First-principles data

At the DFT (r2SCAN) level, Ca5MnP4 (Cm) shows a ΔE_hull of 39 meV atom⁻¹, an atomisation energy per atom of 3.93 eV atom⁻¹ and a crystal density of 2.60 g/cc.